crystal & space group & system & method & remark & result \\
\hline
LiZn3 & P6_3/mmc, No. 194 & point defect Ag_Zn, x_Ag = 8.33% & r²SCAN & doubtful: the k-mesh, or the interpolation on it, may be too coarse & electronic density of states near the Fermi level (within about 0.4 eV) 0.256 states/eV per atom \\
θ-Al2Cu & I4/mcm & neutral Al vacancy, 24-atom cell & PBE & - & electronic density of states near the Fermi level (within about 0.4 eV) 0.385 states/eV per atom \\
Co3Ge2SeS & R3m & - & PBEsol & - & electronic density of states near the Fermi level (within about 0.4 eV) 0.608 states/eV per atom \\
A15 Mo3Ge & - & neutral point defect V_Mo, cell size N_atoms = 32 & LDA & - & electronic density of states near the Fermi level (within about 0.4 eV) 0.521 states/eV per atom \\
Ti2CoNiSi2 & Pmn21 & - & PBE & - & electronic density of states near the Fermi level (within about 0.4 eV) 0.709 states/eV per atom \\
Ga2Al2N3Sb & Pm & neutral Sb-on-Ga antisite (next to 1 N), 32-atom cell & r²SCAN & - & electronic density of states near the Fermi level (within about 0.4 eV) 0.105 states/eV per atom \\
ordered TiGe0.5Si1.5 & C2, No. 5 & neutral point defect Si_Ti (next to 3 Ge and 7 Si), cell size N_atoms = 36 & r²SCAN & - & electronic density of states near the Fermi level (within about 0.4 eV) 0.363 states/eV per atom \\
NbWSTe3 & P3m1, No. 156 & neutral point defect Te_i, cell size N_atoms = 24 & rev-vdW-DF2 & doubtful: the cells may differ in a second way, such as a distortion that only some of them made, so their differences needn't come from the stated change & electronic density of states near the Fermi level (within about 0.4 eV) 0.426 states/eV per atom \\
MgPb2 & P-6m2 & - & PBE & - & electronic density of states near the Fermi level (within about 0.4 eV) 0.496 states/eV per atom \\
PtTe & R-3m, No. 166 & neutral point defect Pt_i, cell size N_atoms = 28 & PBE & - & electronic density of states near the Fermi level (within about 0.4 eV) 0.463 states/eV per atom \\
Nb3Sb & Pm-3n, No. 223 & - & PBE & - & electronic density of states near the Fermi level (within about 0.4 eV) 0.606 states/eV per atom \\
GeSi2C2Sn & P3m1 & neutral C vacancy (next to 1 Si), 24-atom cell & r²SCAN & - & electronic density of states near the Fermi level (within about 0.4 eV) 0.214 states/eV per atom \\
SnSb2Te4 & C2/m, No. 12 & - & r²SCAN & doubtful: the cells may differ in a second way, such as a distortion that only some of them made, so their differences needn't come from the stated change & electronic density of states near the Fermi level (within about 0.4 eV) 0.344 states/eV per atom \\
SrCd2PSb & P3m1, No. 156 & neutral point defect V_P, cell size N_atoms = 30 & PBEsol & - & electronic density of states near the Fermi level (within about 0.4 eV) 0.151 states/eV per atom \\
PbSi5Ge6 & P3m1, No. 156 & - & r²SCAN & - & electronic density of states near the Fermi level (within about 0.4 eV) 0.089 states/eV per atom \\
D022 NbAl3 & I4/mmm, No. 139 & - & LDA (VWN) & - & electronic density of states near the Fermi level (within about 0.4 eV) 0.158 states/eV per atom \\
MnTaSe2Te2 & P-6m2, No. 187 & point defect Pb_Mn, sublattice concentration 1/4 & LDA & not the ground state & electronic density of states near the Fermi level (within about 0.4 eV) 0.702 states/eV per atom; spin polarisation near the Fermi level -1.92 %; maximum site-projected spin moment 2.567 Bohr magnetons \\
AlCu & P-1, No. 2 & neutral point defect V_Al (next to 3 Al and 8 Cu), cell size N_atoms = 30 & LAK & - & electronic density of states near the Fermi level (within about 0.4 eV) 0.232 states/eV per atom \\
NbWSe4 & P-6m2, No. 187 & point defect Bi_W, sublattice concentration 1/4 & PBE+D3(BJ) & doubtful & electronic density of states near the Fermi level (within about 0.4 eV) 0.573 states/eV per atom \\
ordered Ta0.375Nb0.625N & Pm, No. 6 & point defect Pb_Nb (site 5 of 5), x_Pb = 10% & PBEsol & - & electronic density of states near the Fermi level (within about 0.4 eV) 0.225 states/eV per atom \\
L12 YIn3 & - & neutral point defect V_In, cell size N_atoms = 32 & r²SCAN & doubtful & electronic density of states near the Fermi level (within about 0.4 eV) 0.406 states/eV per atom \\
ZrPtSSe3 & P3m1, No. 156 & neutral point defect V_Zr, cell size N_atoms = 24 & rev-vdW-DF2 & - & electronic density of states near the Fermi level (within about 0.4 eV) 0.438 states/eV per atom \\
Ni3Au3Sn2 & R-3m, No. 166 & point defect Zn_Au (8-fold site), x_Zn = 16.7% & r²SCAN & - & electronic density of states near the Fermi level (within about 0.4 eV) 0.440 states/eV per atom \\
La2Al2I & P6_3/mmc, No. 194 & - & revPBE+D3(BJ) & - & electronic density of states near the Fermi level (within about 0.4 eV) 0.498 states/eV per atom \\